Within HSE06 hybrid DFT, ordered W0.4Mo0.6 [No. 139] is found to have a DOS near EF (about ±0.2 eV) of 0.414 states/eV per atom.
Within GGA-PBEsol, PtAu3 [No. 221] (on the lattice of PtPd3) is found to have a DOS near EF (about ±0.2 eV) of 0.419 states/eV per atom, an average Fermi velocity of 7.837 10⁵ m/s, an orientationally averaged unscreened plasma frequency of 7.624 eV and a bulk resistivity × MFP, directional mean of 8.087 10⁻¹⁶ Ω m².
WVRu6 [No. 187] was studied in GAM, where its DOS near EF (about ±0.2 eV) equals 1.408 states/eV per atom.
Within OFR2, Ni3Si [Pm-3m] is found to have a DOS near EF (about ±0.2 eV) of 0.559 states/eV per atom and an average Fermi velocity of 1.532 10⁵ m/s.
Within HSE06 hybrid DFT, Ir5Al4Ge [No. 123] (+2% uniaxial strain along [110], other dimensions held) (remark: doubtful) is found to have a DOS near EF (about ±0.2 eV) of 0.199 states/eV per atom.
Within DFT-LDA, TaMoSi3C5 [No. 160] is found to have a DOS near EF (about ±0.2 eV) of 0.389 states/eV per atom.
Au3Ge [No. 221] was studied in HSE06 hybrid DFT, where its DOS near EF (about ±0.2 eV) equals 0.267 states/eV per atom, its GH equals 8.91 GPa, its Young's modulus E in the Hill approximation equals 26.07 GPa, its elastic stiffness constant C11 equals 130.6 GPa, its elastic stiffness constant C12 equals 113.2 GPa and its elastic stiffness constant C44 equals 9.04 GPa.
Within DFT-LDA, VNb [No. 227] is found to have a DOS near EF (about ±0.2 eV) of 1.561 states/eV per atom and an average Fermi velocity of 4.109 10⁵ m/s.
rock-salt TiN [Fm-3m] (+1.2% shear strain between [001] and [110]) was studied in GGA-PBEsol, where its DOS near EF (about ±0.2 eV) equals 0.400 states/eV per atom, its average Fermi velocity equals 7.322 10⁵ m/s, its orientationally averaged unscreened plasma frequency equals 7.920 eV, its bulk resistivity × MFP, directional mean equals 5.931 10⁻¹⁶ Ω m², its E_strained − E_unstrained equals 0.750 meV per atom and its σ_shear equals 2.096 GPa. In the lab, unstrained TiN (Fm-3m) shows a plasma energy of 7 eV.
Bi2O2Te [No. 139] was studied in LDA (VWN), where its DOS near EF (about ±0.2 eV) equals 0.067 states/eV per atom.
NiAlGe [No. 216] was studied in MS-PBEl, where its DOS near EF (about ±0.2 eV) equals 0.333 states/eV per atom and its average Fermi velocity equals 9.212 10⁵ m/s.
Mg2Sc2Cu [I4/mmm] was studied in GGA-PBEsol, where its DOS near EF (about ±0.2 eV) equals 0.880 states/eV per atom, its GH equals 29.14 GPa, its Young's modulus E in the Hill approximation equals 74.66 GPa, its elastic stiffness constant C11 equals 95.58 GPa, its elastic stiffness constant C12 equals 37.45 GPa and its elastic stiffness constant C13 equals 48.79 GPa.
NbZr2TiN4 [No. 25] (on the lattice of HfZr2TiN4) was studied in HSE06 hybrid DFT, where its DOS near EF (about ±0.2 eV) equals 0.324 states/eV per atom.
NiCuSb2 [No. 164] (+1% biaxial strain in the (11-20) plane) was studied in SCAN+rVV10, where its DOS near EF (about ±0.2 eV) equals 0.357 states/eV per atom, its average Fermi velocity equals 7.762 10⁵ m/s, its E_strained − E_unstrained equals 1.514 meV per atom and its average in-plane stress (tensile positive) equals 1.605 GPa.
Cu3Au-type PdCu3 (at 3 GPa) was studied in rMS-RPBEl, where its DOS near EF (about ±0.2 eV) equals 0.384 states/eV per atom and its average Fermi velocity equals 6.916 10⁵ m/s.
Within HSEsol, LaPdSi [No. 109] is found to have a DOS near EF (about ±0.2 eV) of 0.447 states/eV per atom.
ordered Sn0.5Ge2.5C [No. 35] was studied in HSE06 hybrid DFT, where its DOS near EF (about ±0.2 eV) equals 0.054 states/eV per atom.
Within DFT-LDA, SrAuSb [P-6m2] is found to have a DOS near EF (about ±0.2 eV) of 0.277 states/eV per atom and an average Fermi velocity of 4.107 10⁵ m/s.
Within HSE06 hybrid DFT, Y5Ag [No. 123] is found to have a DOS near EF (about ±0.2 eV) of 1.311 states/eV per atom.
Within r2SCAN+SOC, Rh2AgIn [No. 123] is found to have a DOS near EF (about ±0.2 eV) of 0.919 states/eV per atom and an average Fermi velocity of 3.588 10⁵ m/s.
InAl3N3As [R3m] (+0.75% biaxial strain in the (0001) plane) was studied in r2SCAN meta-GGA, where its DOS near EF (about ±0.2 eV) equals 0.100 states/eV per atom, its E_strained − E_unstrained equals 1.066 meV per atom and its average in-plane stress (tensile positive) equals 1.711 GPa.
Within r2SCAN meta-GGA, LaScAs [No. 129] (on the lattice of SrScAs) is found to have a DOS near EF (about ±0.2 eV) of 1.329 states/eV per atom, an orientationally averaged unscreened plasma frequency of 2.714 eV, a free-carrier plasma energy in the ab plane of 2.839 eV, a bare c-axis plasma frequency ωp,c of 2.444 eV, a bulk resistivity × MFP, directional mean of 16.51 10⁻¹⁶ Ω m² and an ab-plane ρ × λ of 15.88 10⁻¹⁶ Ω m².
ordered Hf0.75Zr0.25C [No. 47] was studied in GGA-PBEsol, where its DOS near EF (about ±0.2 eV) equals 0.137 states/eV per atom, its GH equals 186.1 GPa, its Young's modulus E in the Hill approximation equals 447.5 GPa, its Poisson's ratio (Voigt–Reuss–Hill average) equals 0.202, its speed of sound (longitudinal, polycrystalline) equals 6.628 km/s and its polycrystalline shear wave velocity equals 4.050 km/s.
NbV2Zn3 [No. 12] was studied in WC, where its DOS near EF (about ±0.2 eV) equals 0.721 states/eV per atom.